{"compound": "HfCuSi", "space_group": "Pnma", "method": "r2SCAN", "net spin moment [Bohr magnetons per atom]": 0.00}